Calculated properties

TlAlSb$_{2}$ (I-42d, #122) by HSE → volume 32.8 Å³/atom
CuAl$_{2}$Ta (P4/mmm, #123) by SCAN → volume 14.4 Å³/atom
Al$_{2}$Zn$_{4}$Ba$_{2}$SiGe (Amm2, #38) by r2SCAN+SOC → volume 21.7 Å³/atom
Co$_{2}$VNbTi$_{8}$ (I4/mmm, #139) by MACE-MPA-0 (machine-learned potential) → volume 15.4 Å³/atom
SnCdSiO$_{5}$ (C2/c, #15), -1.6% uniaxial strain along [001] by GGA-PBEsol → volume 12.1 Å³/atom
MgAg$_{5}$Ca (I-4m2, #119) by GGA-PBEsol → volume 19.2 Å³/atom
TiSi$_{2}$C$_{3}$ (P3m1, #156), +0.5% biaxial strain in the (10-10) plane by r²SCAN → volume 11.3 Å³/atom
Ni3SnN (Pm-3m), +3% biaxial strain in the (111) plane by r²SCAN → volume 11.8 Å³/atom
Au2SnSb (R-3m) by HSE12s → volume 23.1 Å³/atom
ZrPdGeSi (Pmn21) by r²SCAN → volume 16.6 Å³/atom
RuMnHf$_{2}$ (Fm-3m, #225) by revTPSS → volume 15.9 Å³/atom
In$_{3}$MgBa (I-4m2, #119) by PBEsol+D3(BJ) → volume 27.0 Å³/atom
V$_{4}$Zr$_{3}$HfGe$_{4}$ (I4mm, #107) by GGA-PBEsol → volume 16.3 Å³/atom
TlHSe (P-1) by r2SCAN+D3(BJ) → volume 25.8 Å³/atom
KCsBrI (R3m, #160), -1% uniaxial strain along [0001] by GGA-PBEsol → volume 44.5 Å³/atom
GeSi$_{2}$ (I-4m2, #119), +2.4% uniaxial strain along [001] by PET-OMAD-S (machine-learned potential) → volume 21.0 Å³/atom